Simulation summary

Sr2MgIn2N4 in C2/c by DFT-r2SCAN => magnetization M 0.00 μ_B/atom
Cr(NH3)4O(OH)·2H2O in Cm by r2SCAN+rVV10 => modulus of elasticity in shear 10 GPa, tensile modulus 26 GPa
W2OsFeNa4O12 in P-1, #2 by r2SCAN+U => maximum magnetic moment on an individual atom 4.00 μB, magnetization 0.00 T, E(lowest non-FM order) − E(FM) -75 meV per magnetic atom
FeMnF6 in P-3, #147 by DFT-HSE06 => calculated energy band gap 3.29 eV
ZrF2 in P63/mmc, #194 by r2SCAN+rVV10 => mass density 5.29 g/cm3, decomposition energy ΔEd (compound minus competing phases) 239 meV atom⁻¹, cohesive energy of the solid 5.75 eV atom⁻¹
NiB8 in Pm, #6 by DFT-r2SCAN => maximum magnetic moment on an individual atom 0.53 μB, magnetization 0.00 T, spin polarization ratio at the Fermi energy (absolute value) 0.00 %, E(lowest non-FM order) − E(FM) -8 meV per magnetic atom
Fe2(S2)(SO4)2·22H2O in P-1, #2 by r2SCAN+rVV10 => heat of formation -1.09 eV atom⁻¹
LaLi6As3 in P1, #1 by DFT-r2SCAN => heat of formation -0.96 eV atom⁻¹
(001)-oriented Ga2Ru3MnMoTi surface in Cmme, #67 by DFT-r2SCAN => γ_surf 2.47 J m⁻²
Sr2Y2Se5 in Pnma by r2SCAN+rVV10 => calculated energy band gap 1.61 eV
Zr2SiN4 in Fd-3m, #227 by DFT-r2SCAN => K0 240 GPa
(111)-oriented Li8O13S3 surface in Fm-3c, #226 by DFT-r2SCAN => γ_surf 0.20 J m⁻²
(111)-oriented Al2MnLi surface in Fm-3m, #225 by DFT-r2SCAN => γ_surf 1.24 J m⁻²
Ca4IrAlSi2 in I4/mcm, (100) surface by DFT-r2SCAN => work function Φ 3.15 eV
(100)-oriented InMoV2 surface in Fm-3m, #225 by DFT-r2SCAN => work function Φ 4.08 eV
Au3Mn2Si in P21/m, #11 by DFT-r2SCAN => heat of formation -0.24 eV atom⁻¹